Calculated properties

Within DFT-PBEsol, the (110) surface plane of Ti2CN (P4/mmm, #123) (d_slab = 4.2 Å) is found to have an average DOS within approximately ±0.2 eV of the Fermi level of 0.356 states/eV per atom.
The (100) surface of KMnP (P4/nmm) (5.7 Å film) was studied in DFT-PBE (remark: not the ground state; doubtful), where its average DOS within approximately ±0.2 eV of the Fermi level equals 0.475 states/eV per atom and its spin polarisation near the Fermi level equals -23.22 %.
The (111) surface of AuCu3-type YSn3 (Pm-3m) (10.7 Å film) was studied in DFT-PBEsol (remark: doubtful), where its average DOS within approximately ±0.2 eV of the Fermi level equals 0.470 states/eV per atom.
Within DFT-PBEsol, the (311) surface plane of Rh (Fm-3m, #225) (d_slab = 8.0 Å) is found to have an average DOS within approximately ±0.2 eV of the Fermi level of 1.718 states/eV per atom.